Formula, Case, Theory, Remark, Result
polar orthorhombic (Pca21) ZrO2 with Sc on 12.5% of the cation sites and compensating vacancies on 3.12% of the O sites, "stress-free, one quasi-random Zr28Sc4O62 cell, uniform polarization reversal with oxygen crossing the cation planes, through Pbcm", r²SCAN+rVV10, not checked against measurements; the polar phase is strongly distorted, "switching barrier 166.3 meV per formula unit; energy of the reversed state relative to the start, with the dopants left in place 12.8 meV per formula unit; spontaneous polarization (half the charge switched along c) 75.2 μC/cm²"
wurtzite Al0.67Sc0.33N with La on 8.33% of the cation sites, "(0001) film at +1% biaxial strain, one quasi-random Al28Sc16La4N48 cell, lowest unconstrained path found for polarization reversal in 48 formula units", r²SCAN+rVV10, not checked against measurements, switching barrier 58.8 meV per formula unit
polar o-ZrO2 with 6.25% of the cations replaced by Ti, "(111)-oriented film at +1% epitaxial strain, biaxial, one Zr30Ti2O64 special quasirandom structure, uniform switching in which polar layers become spacers and vice versa", HSE06 on r²SCAN+rVV10 geometries, not checked against measurements, switching barrier 29.1 meV per formula unit
"HfO2:Ca (Pca2₁, 3.12% cation-site substitution, 1.56% of O sites vacant for charge balance)", "ε = -3% (biaxial), (001) film, Hf31CaO63 SQS supercell, uniform P reversal, oxygen moving across the cation planes via a Pbcm structure", r²SCAN+rVV10, not checked against measurements, "switching barrier 128.7 meV per formula unit; energy of the reversed state relative to the start, with the dopants left in place -0.1 meV per formula unit; spontaneous polarization (half the charge switched along c) 65.1 μC/cm²"
"orthorhombic Pca2_1 Hf0.5Zr0.5O2 doped with Sn on 6.25% of the cation sites, with uncompensated vacancies on 3.12% of the O sites", "zero stress, single Hf15Zr15Sn2O62 SQS, homogeneous polarization switching via Pbcm, O ions crossing the cation planes", r2SCAN meta-GGA, not checked against measurements, "switching barrier 142.3 meV per formula unit; energy of the reversed state relative to the start, with the dopants left in place 2.2 meV per formula unit; spontaneous polarization (half the charge switched along c) 67.8 μC/cm²"
polar o-Hf0.5Zr0.5O2 co-doped on the cation sublattice with Sc (12.5%) and Nb (12.5%), "cell relaxed to zero stress, single Hf12Zr12Sc4Nb4O64 SQS, all units switched together via the tetragonal structure", r²SCAN+rVV10, not checked against measurements, "switching barrier 53.7 meV per formula unit; energy of the reversed state relative to the start, with the dopants left in place -1.6 meV per formula unit; spontaneous polarization (half the charge switched along c) 55.1 μC/cm²"
"HfO2:Fe (Pca2₁, 12.5% cation-site substitution, 3.12% of O sites vacant for charge balance)", "zero stress, single Hf28Fe4O62 SQS, homogeneous polarization switching via Pbcm, O ions crossing the cation planes", r²SCAN+rVV10, not checked against measurements; includes an atom's hop to another site, "switching barrier 141.5 meV per formula unit; energy of the reversed state relative to the start, with the dopants left in place 22.0 meV per formula unit; spontaneous polarization (half the charge switched along c) 72.8 μC/cm²"
wurtzite GaN with Zn on 16.7% of the cation sites and Zr on 16.7% of the cation sites, "stress-free, one quasi-random Ga32Zn8Zr8N48 cell, uniform polarization reversal through the layered hexagonal structure", r2SCAN meta-GGA, not checked against measurements, "switching barrier 286.5 meV per formula unit; energy of the reversed state relative to the start, with the dopants left in place -3.8 meV per formula unit; spontaneous polarization (half the charge switched along c) 121.0 μC/cm²"